When YSiGe (space group P6/mmm) ((4+4) SL) is calculated with DFT-r2SCAN, the volume is 20.4 Å³ per atom.

When Rb2K2ZnCdPbSn (space group Cm) ((2+2) SL) is calculated with DFT-r2SCAN, the volume is 39.1 Å³ per atom.

When Hf2Ti2PdCu (space group Cmm2) ((2+2) SL) is calculated with MACE-MPA-0 (machine-learned potential), the volume is 17.5 Å³ per atom.

When TaAsP (space group Cm) is calculated with r2SCAN+SOC, the volume is 17.0 Å³ per atom.

When CsAuS2 (space group P4/mbm) is calculated with DFT-r2SCAN, the volume is 29.6 Å³ per atom.

When TaMn2B (space group Cmcm) is calculated with MACE-MPA-0 (machine-learned potential), the volume is 11.2 Å³ per atom.

When La2Co2Si3Ge3 (space group Pmm2) ((1+1) SL) is calculated with DFT-r2SCAN, the volume is 17.6 Å³ per atom.

We ran DFT-r2SCAN on NbMoC2 (space group P63/mmc) and found that its volume is 11.1 Å³ per atom.